Calculations on Ba2(AsO4)F in C2/m with r2SCAN meta-GGA yield an average volume per atom of 16.7 A^3/atom.
With r2SCAN+rVV10, we obtain for SbS$_{2}$F$_{6}$ in No. 14 an average volume per atom of 14.9 A^3/atom.
Calculations on Lu$_{2}$RuCd in No. 221 with r2SCAN meta-GGA yield an average volume per atom of 20.9 A^3/atom.
With r2SCAN meta-GGA, we obtain for Sr$_{2}$SbF in No. 14 an average volume per atom of 29.7 A^3/atom.
Calculations on CaY$_{4}$Zn$_{5}$ in No. 123 with r2SCAN meta-GGA yield an average volume per atom of 23.0 A^3/atom.
Calculations on CaHgGe in Pnma with r2SCAN+rVV10 yield an average volume per atom of 22.8 A^3/atom.
With r2SCAN meta-GGA, we obtain for Mn$_{2}$N$_{3}$ in No. 164 an average volume per atom of 11.6 A^3/atom.
Calculations on Cu$_{2}$Zn$_{2}$O$_{3}$ in No. 137 with r2SCAN meta-GGA yield an average volume per atom of 13.2 A^3/atom.
With r2SCAN meta-GGA, we obtain for BaV$_{2}$As$_{2}$ in No. 139 an average volume per atom of 22.2 A^3/atom.
Calculations on ZrRuO$_{4}$ in No. 14 with r2SCAN meta-GGA yield an average volume per atom of 11.2 A^3/atom.
Calculations on Ni$_{2}$InAlO$_{5}$ in No. 2 with r2SCAN+U yield an average volume per atom of 10.6 A^3/atom.
Calculations on Sr2YMnO5 in Cmcm with r2SCAN+U yield an average volume per atom of 15.1 A^3/atom.
Calculations on Sc$_{2}$Ir$_{4}$PtBeB$_{2}$ in No. 127 with r2SCAN meta-GGA yield an average volume per atom of 12.8 A^3/atom.
Calculations on In$_{5}$Si$_{2}$ in No. 164 with r2SCAN meta-GGA yield an average volume per atom of 26.1 A^3/atom.
With r2SCAN+rVV10, we obtain for Zr$_{2}$WSe$_{7}$ in No. 6 an average volume per atom of 23.9 A^3/atom.
With r2SCAN+U, we obtain for CaYNiF$_{7}$ in No. 186 an average volume per atom of 16.7 A^3/atom.
With r2SCAN meta-GGA, we obtain for CaPdSn in No. 62 an average volume per atom of 22.7 A^3/atom.
Calculations on BaFeTaO$_{5}$ in No. 166 with r2SCAN+U yield an average volume per atom of 12.6 A^3/atom.
Calculations on TiGa$_{2}$Sn$_{2}$ in No. 71 with r2SCAN meta-GGA yield an average volume per atom of 21.2 A^3/atom.
With r2SCAN+U, we obtain for Fe$_{2}$GaCrO$_{6}$ in No. 8 an average volume per atom of 10.8 A^3/atom.
Calculations on In$_{2}$AlO$_{4}$ in No. 11 with r2SCAN meta-GGA yield an average volume per atom of 12.8 A^3/atom.
Calculations on BiRuO$_{5}$ in No. 2 with r2SCAN+rVV10 yield an average volume per atom of 13.5 A^3/atom.
Calculations on SrMn$_{3}$HfN$_{5}$ in No. 160 with r2SCAN meta-GGA yield an average volume per atom of 12.4 A^3/atom.
With r2SCAN+rVV10, we obtain for InHfPSe6 in P-1 an average volume per atom of 25.3 A^3/atom.